DFT results

With DFT-r2SCAN, we obtain for the (11-20) surface of Bi2SrBaLi2 (P-3m1) (7.4 Å thick film) a surface energy of 0.64 J/m2.
Calculations on a Mo_Zr center in rock-salt ZrC (1 out of 16) with DFT-HSE06 yield a density of states within about 0.4 eV of the Fermi level of 0.164 states/eV per atom.
With PET-OMat-S (machine-learned potential), we obtain for Co6Ir6MoNb3 (Imm2) a formation energy of -0.33 eV/atom.
Calculations on the (110) surface of AlTi2HfN (Cmcm) (11.9 Å thick film) with DFT-PBEsol yield a work function of 3.45 eV.